Simulation summary

Task: estimate the r2SCAN result for Mg₃In₈ [C2/m].
Answer: second-order elastic constant C46 -0.4 GPa

Task: estimate the r2SCAN+rVV10 shifted to the HSE06 gap result for Na4GeSe4·14H2O [C2].
Answer: direct-transition absorption onset at α = 1 × 10⁴ cm⁻¹ 3.72 eV, calculated absorption onset relative to the band gap 0.29 eV, direct-transition absorption onset at α = 10 × 10⁴ cm⁻¹ 3.98 eV, coefficient of direct absorption for 589 nm light 0.00 per μm and limiting efficiency of a 0.5-micrometre-thick solar cell based on the direct absorption spectrum 0.6 %

Q: What does r2SCAN give for Zr₃V₃N [Fd3̄m]?
A: The mean atoms-in-molecules (AIM) charge on Zr is 1.14 e, the mean atoms-in-molecules (AIM) charge on V is -0.50 e and the mean atoms-in-molecules (AIM) charge on N is -1.93 e.

Q: What does r2SCAN+rVV10 give for AgInTiTe₃ [P2₁/m]?
A: The average QTAIM atomic volume of Ag is 19.8 Å^3, the average QTAIM atomic volume of In is 27.1 Å^3, the average QTAIM atomic volume of Ti is 11.3 Å^3 and the average QTAIM atomic volume of Te is 34.9 Å^3.

Q: What does r2SCAN+rVV10 give for CsRbNiH₆ [P3m1]?
A: The formation energy is -0.24 eV per atom.

Q: What does r2SCAN give for BaNiGa2 [R-3m]?
A: The second-order elastic constant C11 is 127 GPa, the second-order elastic constant C12 is 46.4 GPa, the second-order elastic constant C13 is 23.7 GPa, the second-order elastic constant C33 is 104 GPa, the second-order elastic constant C44 is 20.1 GPa and the second-order elastic constant C14 is 8.6 GPa.

Q: What does r2SCAN give for ScCuSn₂ [Cmcm]?
A: The resistivity–mean free path product along the worst axis is 34.6 ×10⁻¹⁶ Ω m².

Task: estimate the r2SCAN result for Sc₂MgPt [P4/mmm].
Answer: interband imaginary permittivity ε″ at 3 eV 6.6 and interband imaginary permittivity ε″ at 5 eV 11